When the complex formed by substitutional C and a Co interstitial defect in silicon (overall spin moment 2 μB when the defect charge is +1, 1 μB when it is 0) is calculated with HSE06 (remark: the pair isn't bound at some charges; such values missed their lab check), the 0 K emission peak width (FWHM) for capture of a VBM hole by the 0 charge state is 0.15 eV.
When a free-standing (001) film of 4 cation layers cut from polar orthorhombic (Pca21) HfO2 (polar axis c, 1×2 cell, with 1 × (O²⁻ added on the positive face and O²⁻ taken off on the negative face) per 52 Å² cell) is calculated with one-shot HSE06 on r2SCAN+rVV10 orbitals and geometries (remark: this method missed its lab check; it may have no barrier to the lower form; only metastable; the k-mesh can miss a band edge), the IE from the bulk valence band edge (P⁺ face) is 8.05 eV and the bulk-referenced IP on the negative side of the polarization is 8.93 eV.
When interstitial O near the interface of Si2N2O on Si(001) (4.4 Å into the amorphous Si2N2O from interface 1, bonded to 2 Si at charge 0, bonded to 3 Si at charge -2) is calculated with HSE06 (remark: one site in one model; one charge is only metastable; includes a wider rearrangement of the stack; this method missed its lab check; includes rebonding), the ΔQ between the relaxed geometries of charge states 0 and -1 is 14.3 amu^½ Å.
We ran optB88-vdW//rev-vdW-DF2 on Ru(CH2CHCH2)2(cod) adsorbed on Ru(0001) precovered with 7.5 NH per nm² (1.59 nm² cell, cod: 1,5-cyclooctadiene) (remark: the same calculation in rev-vdW-DF2 missed its lab check on clean surfaces; it may split as it lands; the layer has a lower arrangement that the search missed; it binds differently on the clean surface) and found that its weakening of adsorption relative to the clean surface (positive if weaker) is 0.39 eV.
We ran r2SCAN on an O atom (bonded to 1 In, 2 Ga and 1 Zn; to 2 Ga and 1 Zn without the defect; 2.40 Å from the defect) at interstitial H (charge -1; as H on metal; nearest metals Ga at 1.7 Å, Zn at 1.8 Å, Zn at 2.3 Å, Ga at 2.4 Å and Ga at 3.5 Å) in amorphous In-Ga-Zn-O (In:Ga:Zn = 1:1:2) (remark: not checked against measurements; a learned potential made the glass; usually not the lowest form at this charge; without the cell's charged background, about 0.2 eV higher per unit of positive charge; with the core hole its sign may differ) and found that its O 1s BE shift (initial state only) vs. mean O BE of the defect-free film is -0.10 eV and its initial-state contribution to the O 1s binding energy shift, referenced to the same atom with no defect present is -0.31 eV.
When a Ga atom (neighbours O at 1.80, 1.81 and 1.86 Å; nearest metal Ga at 2.62 Å; 1.92 Å from the defect) with the most spin in its sphere at an O vacancy holding one H (charge 0; as H on metal; the missing O was bonded to 2 Ga and 1 Zn; nearest metals Ga at 1.6 Å, Ga at 1.9 Å, Zn at 2.3 Å, Ga at 3.0 Å and Ga at 3.3 Å) in amorphous GaZnO_x (Ga/Zn = 5/1) is calculated with HSE06 on r2SCAN geometries (remark: a learned potential made the glass; this form is never the stable one in HSE06), the s contribution to the local spin moment in the PAW sphere is 0.075 electrons, the p-orbital spin population in the atom's PAW sphere is 0.104 electrons and the d-orbital spin population in the atom's PAW sphere is 0.015 electrons.
We ran r2SCAN on r2SCAN+rVV10 geometries on the reaction Si-O + NH3 → Si-NH2 + H-O of one molecule with one Si-O bond in Hf₂Si₂O₅N₂ glass (for a typical Si–O bond of 1.6 Å, with 2 O and 2 N neighbors on the attacked Si and 1 Si and 2 Hf on the leaving O, whose other bonds make angles of 94° and 154° with this bond) (remark: barely checked against measurements; a learned potential made the glass; other bonds change too; probably about 0.2 eV too low, to judge by coupled cluster on molecules; the search is unsure in glasses with a metal; the highest of 3 saddles; includes the molecule's move from another atom, where it may react more easily; a higher saddle may lie on the way) and found that its ΔE‡ relative to the molecule's lowest minimum beside the bond is 2.26 eV.
We ran PBEsol on HSE06 geometries on the complex formed by N on the O site and Y on the Zr site in baddeleyite (zirconia) (charge +1, spin 1/2, on the O site with 3 Zr at a mean 2.09 Å, about C1 symmetry, nucleus: Zr with 7 O at 2.07 to 2.32 Å, 3.19 Å from the atom with the most spin) and found that its ⁹¹Zr nuclear quadrupole coupling constant (NQCC) is -47.1 MHz and its Voronoi atomic spin population ρ is 0.009 electrons.